{"compound": "hydrogenated amorphous carbon (a-C:H) with 36% H (modelled as C96H54)", "system": "one NH3 molecule", "method": "transition-state theory on r2SCAN on r2SCAN+rVV10 geometries", "remark": "not checked against measurements; the glass is a bond-switching model; may hold only below about 10^4 Pa; for the intact gas, which may also react with the glass; uncertain by an order of magnitude or more; a real film may be far more permeable", "log10 P (P in mol m⁻¹ s⁻¹ Pa⁻¹, dilute gas, 25 °C, median of 5 cells)": -47.7}